Calculated properties

compound & symmetry & system & method & remark & result \\
\hline
amorphous Ga₂O₃ & - & Ga atom (bonded to 4 O at 1.82 to 1.87 Å) (the highest in coupling of 3 such), defect-free, quenched sample 2 & DFT-r2SCAN & such values missed their lab check; a learned potential made the glass & quadrupole coupling C_Q of ⁷¹Ga 18.5 MHz; field-gradient asymmetry η 0.44 \\
zinc blende AlAs & - & O at an interstitial site (Oᵢ), with the pure elements as reservoirs & DFT-HSE06 & a lower state may be missing; not checked against measurements & formation energy with Fermi level in mid gap -1.42 eV; most stable charge with Fermi level in mid gap 0.00 e; formation energy with Fermi level at valence band top (charge 0) -1.42 eV; formation energy with Fermi level at valence band top (charge -2) 0.79 eV \\
InGaZnO₄ (amorphous, low density, 4.75 g/cm³) & - & O atom (bonded to 1 In, 1 Ga and 1 Zn; 2.46 Å from the defect) at an O vacancy holding two H (charge +2; as one H on metal and a hydroxyl; the missing O was bonded to 2 In, 1 Ga and 1 Zn; nearest metals Ga at 1.9 Å, In at 2.2 Å, In at 2.6 Å, Zn at 2.6 Å and Zn at 3.5 Å) & HSE06 on r2SCAN geometries & such values missed their lab check; a learned potential made the glass & quadrupole coupling C_Q of ¹⁷O 5.86 MHz \\
diamond cubic Si & Fd-3m & Tl on Si's site, charge -1, no free-carrier scattering, 1e20 defects/cm³ & r2SCAN + T-matrix and Boltzmann transport & this method missed its lab check on dopants that give free carriers & mean phonon-defect scattering rate from the force-constant change alone (1 THz) 0.026 ns⁻¹; mean phonon-defect scattering rate from the force-constant change alone (1.5 THz) 0.14 ns⁻¹; mean phonon-defect scattering rate from the force-constant change alone (2 THz) 0.51 ns⁻¹; mean phonon-defect scattering rate from the force-constant change alone (3 THz) 9.8 ns⁻¹; mean phonon-defect scattering rate from the force-constant change alone (4 THz) 110 ns⁻¹; mean phonon-defect scattering rate from the force-constant change alone (6 THz) 60 ns⁻¹ \\
amorphous In-Ga-Zn oxide (In:Ga:Zn = 4:1:1) & - & O atom (bonded to 2 Ga and 1 Zn; 3.63 Å from the defect) at interstitial H (charge -1; as H on metal; nearest metals Zn at 1.7 Å, Ga at 1.7 Å, Zn at 2.3 Å, Zn at 2.7 Å and Ga at 3.1 Å) & DFT-r2SCAN & not checked against measurements; a learned potential made the glass; usually not the lowest form at this charge; without the cell's charged background, about 0.2 eV higher per unit of positive charge; with the core hole its sign may differ & initial-state O 1s binding-energy shift (relative to its element's mean in the defect-free film) 0.34 eV; initial-state O 1s binding-energy shift (relative to the same atom without the defect) 0.07 eV \\
Al–I scission in adsorbed Al(N(CH₃)₂)3I yielding surface-bound Al(N(CH₃)₂)3 and I fragments on Al/Sc-terminated Al₃Sc(111) & - & - & harmonic transition-state theory on rev-vdW-DF2 & this method missed its lab check on barriers & log10 of the forward rate constant in s⁻¹ (200 °C) 10.9; log10 of the forward rate constant in s⁻¹ (300 °C) 11.5; log10 of the forward rate constant in s⁻¹ (400 °C) 12.0; log10 of the backward rate constant in s⁻¹ (300 °C, per site at unit coverages) 5.6 \\
regular Al–O linkage near the interface of an amorphous Al₂O₃ film on a bixbyite In₂O₃(001) surface & - & 0.4 Å into the amorphous Al2O3 from interface 1, total charge 0, reaction: Al-O + H2O → Al-OH + H-O & HISS + transition-state theory with a kT/h prefactor & one path at one site in one model; the bonds that change differ from those named; an end point may not be fully relaxed; not checked against measurements & log10 of the zero-point-corrected reverse rate per second (at 125 °C) 2.7; log10 of the zero-point-corrected reverse rate per second (at 400 °C) 7.1 \\
a-In-Zn-O (cation ratio In:Zn = 1:1) & - & In atom (bonded to 5 O; to 6 O without the defect; 2.73 Å from the defect) at an O vacancy (charge +2; the missing O was bonded to 3 In and 2 Zn; nearest metals In at 2.0 Å, In at 2.4 Å, Zn at 2.5 Å, Zn at 2.7 Å and In at 2.7 Å) & DFT-r2SCAN & not checked against measurements; a learned potential made the glass; without the cell's charged background, about 0.2 eV higher per unit of positive charge; with the core hole its sign may differ & initial-state In 1s binding-energy shift (relative to its element's mean in the defect-free film) -0.28 eV; initial-state In 1s binding-energy shift (relative to the same atom without the defect) -0.23 eV \\
Σ7 (321)[-111] symmetric tilt grain boundary in fcc Ir & - & - & DFT-r2SCAN & - & shortest Ir-Ir distance 2.52 Å \\
MoO₂Cl₂ adsorbed on Mo(110) with a precoverage of 3.6 CH₃ nm⁻² & - & 1.12 nm² cell & optB88-vdW//rev-vdW-DF2 & the same calculation in rev-vdW-DF2 missed its lab check on clean surfaces & adsorption energy (negative if bound) -4.53 eV \\
gas-phase dissociative ionization e⁻ + Si(CH2tBu)Cl3 → SiCl3⁺ + CH2tBu + 2 e⁻ & - & - & PBE0-D3(BJ)//ωB97X-D3(BJ) & not checked against measurements & thermochemical threshold energy at 0 K 11.65 eV \\
N_O+F near the a-SiO₂/a-InGaZnO₄ interface (model 2) & - & 3.5 Å into the amorphous InGaZnO4 from interface 1 & TASK & one site in one model; a metastable level in HSE06; the glass itself may hold the carrier; includes a wider rearrangement of the stack; an unsure charge correction; the same calculation in HSE06 missed its lab check & transition level above valence band of amorphous InGaZnO4 (+3/+2) 1.73 eV \\
Y-doped monoclinic HfO₂ (P21/c) with Y on 12.5% of cation sites and charge-compensating vacancies on 3.12% of O sites & - & stress-free, one quasi-random Hf28Y4O62 cell & r2SCAN+rVV10 & - & shortest edge of the pseudocubic cell 5.142 Å; middle edge of the pseudocubic cell 5.198 Å; longest edge of the pseudocubic cell 5.297 Å \\
Ba₃Sn₅ & Cmcm & r2SCAN structure, axes b < a < c & DFT-PBEsol & - & ballistic conductance per area (across the (001) plane) 0.206 ×10¹⁵ S/m²; ballistic conductance per area (across the (100) plane) 0.164 ×10¹⁵ S/m²; ballistic conductance per area (across the (010) plane) 0.196 ×10¹⁵ S/m²; ballistic conductance per area (across the (110) plane) 0.190 ×10¹⁵ S/m²; ballistic conductance per area (across the (101) plane) 0.185 ×10¹⁵ S/m²; ballistic conductance per area (across the (011) plane) 0.205 ×10¹⁵ S/m² \\
gallium-doped wurtzite Al₀.₇₅Sc₀.₂₅N (16.7% of cation sites) & - & (0001) film at -3% biaxial strain, one quasi-random Al28Sc12Ga8N48 cell & DFT (LDA) & the same calculation in r2SCAN+rVV10 missed its lab check & electromechanical coupling kt² 5.0 % \\
TiF₄ on an isolated monolayer of MoS₂ & - & coverage 0.72 per nm², intact & r2SCAN+rVV10 & - & shortest bond from adsorbate Ti to surface S 3.21 Å; largest change in Ti-F bond length on adsorption 0.007 Å \\
the gas-phase dissociative electron attachment e⁻ + YMeCl2 → YMeCl⁻ + Cl & - & - & ωB97M-V//ωB97X-D3(BJ) & not checked against measurements & thermochemical threshold energy at 0 K 4.22 eV \\
a-SiO₂ with 4.1 OH/nm² & - & etch step (*O)3Si(OH) + HF(g) → (*O)3SiF + H2O(g) (HF replacing OH, with a neighbouring group of the surface as the proton's relay), at a site where one Si atom starts bonded to O at 1.60, O at 1.63, O at 1.64, O at 1.64 Å, 1.45 nm² cell & r2SCAN+rVV10 & one patch of a glass that a learned potential made; one site of one small amorphous model; the surface is metastable, as it has a lower form & zero-point correction to the activation barrier (from the adsorbed state) 0.01 eV; zero-point correction to the transition-state energy (relative to the separated reactants) 0.10 eV; zero-point correction to the adsorption energy before reaction 0.09 eV; zero-point correction to the reaction energy (from the separated reactants to the separated products) 0.00 eV \\
SiClI⁻ + Br dissociation channel of electron attachment to an isolated SiClBrI molecule & - & - & ωB97M-V//ωB97X-D3(BJ) & not checked against measurements & thermochemical threshold energy at 0 K 0.61 eV \\
a-HfO₂ (6.7 OH/nm²) & - & reaction [I]* + HfCp(NMe2)3 → NMe2* + [I]Hf(C5H5)(NMe2)2 (HfCp(NMe2)3 = (cyclopentadienyl)tris(dimethylamido)hafnium) at a full inhibitor layer of iodoethane (bound by EtI → C2H5* + I*; 1.7 per nm²), less one molecule per cell,, 1.19 nm² cell, gas at 10 Pa & transition-state theory on HSE06-D3(BJ)//r2SCAN+rVV10 & not checked against measurements; in the adsorbed product the ligand only bridges to the surface; one patch of a glass that a learned potential made; other bonds change too; with estimated vibrations & log10 of the net rate per site in s⁻¹, ignoring competing reactions (150 °C) -10.1; log10 of the net rate per site in s⁻¹, ignoring competing reactions (250 °C) -6.5; log10 of the net rate per site in s⁻¹, ignoring competing reactions (350 °C) -5.9 \\
dmpd adsorbed on Ru(10-11) & - & dmpd: 2,4-dimethylpentadienyl & rev-vdW-DF2 & - & shortest bond from adsorbate C to surface Ru 2.13 Å; shortest bond from adsorbate H to surface Ru 1.92 Å; longest C-H bond length within the adsorbate 1.17 Å; longest C-C bond length within the adsorbate 1.51 Å \\
Be–Ca pair (neutral atoms, isolated) & - & lowest electronic state found, relative to the separate atoms & scalar-relativistic ωB97M-V & not checked against measurements & interaction energy (0.7 Å apart) 101.5 eV; interaction energy (0.8 Å apart) 66.35 eV; interaction energy (0.9 Å apart) 43.17 eV; interaction energy (1 Å apart) 28.44 eV; interaction energy (1.1 Å apart) 19.29 eV; interaction energy (1.2 Å apart) 13.66 eV \\
the gas-phase reaction Sb(OH)3 → Sb(OH)2 + OH & - & - & r2SCAN-D4//PBE0-D3(BJ) & not checked against measurements & bond dissociation enthalpy at 298 K 370.4 kJ/mol \\
the gas-phase dissociative electron attachment e⁻ + InH2Et → InH2⁻ + C2H5 & - & - & r2SCAN-D4//ωB97X-D3(BJ) & not checked against measurements & thermochemical threshold energy at 0 K 0.90 eV \\